First-principles data

Q: What does HSE06@PBE give for AlB3N3P in Imm2?
A: The computed Eg^dir is 3.063 eV.

Task: estimate the DFT (PBEsol) result for AlSc2N3 in I4/mmm.
Answer: computed Eg^dir 0.348 eV

Q: What does revPBE+D3(BJ) give for In3Ga2AlN6 in P3m1 (-0.5% axial strain in the [0001] direction)?
A: The computed Eg^dir is 0.247 eV.

When unstrained LiCl (NaCl structure, Fm-3m) is measured, the band gap is 9.4 eV.
Task: estimate the DFT (PBE) result for LiCl (lithium chloride) in P63mc (strained +1.5% in shear between [0001] and [11-20]).
Answer: computed Eg^dir 6.053 eV

Q: What does r2SCAN meta-GGA give for Li8S3O in Pm-3m (+1.5% biaxial strain parallel to (001))?
A: The computed Eg^dir is 3.506 eV.

Q: What does HSE06@PBE give for a two-dimensional crystal of MoW3S2Se6 (in-plane εxx = εyy = +1.5%)?
A: The computed Eg^dir is 1.865 eV.

Task: estimate the r2SCAN meta-GGA result for WMoO6 in Cmmm (at a pressure of 5 GPa).
Answer: computed Eg^dir 0.563 eV

In the lab, unstrained AlP (phase not stated) shows a smallest direct gap of 3.62 eV (77 K).
Q: What does DFT-LDA give for AlP (aluminium phosphide) in R-3m (in the unit cell of GaP)?
A: The computed Eg^dir is 0.655 eV.

Q: What does r2SCANh give for GaAl2As3 in P3m1?
A: The computed Eg^dir is 1.909 eV.

Q: What does GW (G0W0@PBEsol) give for BaZnAsF in P4/nmm?
A: The computed Eg^dir is 0.883 eV.

Q: What does DFT (PBE) give for HfZrO4 (HZO) in P-4m2 (-0.75% biaxial strain parallel to (001))?
A: The computed Eg^dir is 4.398 eV.

Task: estimate the DFT (PBE) result for TaVO5 in I4mm.
Answer: computed Eg^dir 0.148 eV

Measurements on AlSb (F-43m) find a smallest direct gap of 2.2 eV (zincblende, 300 K).
Q: What does PBE+D3 give for AlSb in F-43m?
A: The computed Eg^dir is 1.469 eV.

Q: What does PBE+D3(BJ) give for PbZnTe2 in P-6m2?
A: The computed Eg^dir is 0.613 eV.

Task: estimate the GW (G0W0@PBE) result for SiGe in P3m1 (at 2 GPa).
Answer: computed Eg^dir 1.189 eV

Task: estimate the HSE06@PBE result for Na2SnCSiO7 in P21/m.
Answer: computed Eg^dir 5.151 eV

Task: estimate the r2SCAN meta-GGA result for HfTiZr2O8 in P-42m (-1% axial strain in the [001] direction).
Answer: computed Eg^dir 3.944 eV

Q: What does HSE06@PBE give for antifluorite lithium telluride in Fm-3m (at a pressure of 1 GPa)?
A: The computed Eg^dir is 4.090 eV.

Task: estimate the DFT (PBEsol) result for Y4Sb2Te3 in P-43m (remark: doubtful: the gap is so narrow that the bands may be crossed or inverted).
Answer: computed Eg^dir 0.018 eV

Task: estimate the HSE06 hybrid DFT result for Cd2SSe in P-6m2 (under biaxial strain of +2.4% in the (0001) plane, other dimensions fixed).
Answer: computed Eg^dir 0.511 eV

Q: What does HSEsol give for Ga2AlSbAs2 in P3m1?
A: The computed Eg^dir is 0.426 eV.

Q: What does GW (G0W0@PBE) give for Ba2ZrTiO6 in P4mm?
A: The computed Eg^dir is 3.963 eV.

Q: What does B3PW91 give for Cd2SeTe in P-4m2?
A: The computed Eg^dir is 1.387 eV.

Task: estimate the DFT (PBE) result for a two-dimensional crystal of SnSe2 (tin(IV) selenide) (in the unit cell of SnS2).
Answer: computed Eg^dir 1.050 eV